Calculated properties

C substituting for N (next to 3 Hf and 3 Zr) in Hf2Zr2N3 (R3m) (under -0.8% of biaxial strain in the (0001) plane (on the ordered crystal's own axes), 1 in 12) was studied in GGA-PBE, where its cell length a equals 3.195 Å, its lattice constant c equals 32.17 Å, its mean dopant-site bond length (CN = 6) equals 2.292 Å and its relative change in volume per atom equals 0.185 %.